Computed values

Crystal	Space group	Case	Theory	Result
Cs4BeBi2	R-3m, No. 166	-	HSE06	calculated minimum vertical band gap 1.317 eV
Ba2CdF6	Immm, No. 71	-	MS0	formation energy -3.34 eV/atom
La4Mg3Ga	R-3m, No. 166	under 3 GPa	HSE06	atomic volume 28.1 Å³ per atom
Sc2SeTe	R3m	-	TPSS	mean density of states in a window of roughly ±0.2 eV centred on E_F 0.696 states/eV per atom; average Fermi velocity 2.820 10⁵ m/s